bare W(110), reaction Hf(NEtMe)4 → C12H31HfN4* + H* (by C-H scission; Hf(NEtMe)4 = tetrakis(ethylmethylamido)hafnium) at a full inhibitor layer of aniline (bound by aniline → C6H6N* + ½ H2; 2.0 per nm²), 1.48 nm² cell by rev-vdW-DF2//r²SCAN+rVV10 (remark: not checked against measurements) -> ΔE_rxn (separated reactants → adsorbed products) -1.12 eV